We ran DD-PBE0 on HSE06 geometries on substitutional Os on the In site (Os_In) in bixbyite In₂O₃ (charge +1, spin 1, on the In site with 6 O at a mean 2.18 Å, about Ci symmetry, nucleus: In with 6 O at 2.12 to 2.22 Å, 3.83 Å from the atom with the most spin, mean of 4 alike) (remark: rough, as it's sensitive to the k-mesh; the isotropic part lacks core polarization) and found that its Fermi contact hyperfine parameter a of ¹¹⁵In is 6.91 MHz and its ¹¹⁵In anisotropic HF coupling A_aniso (A∥ = A_iso + 2A_aniso) is 0.54 MHz.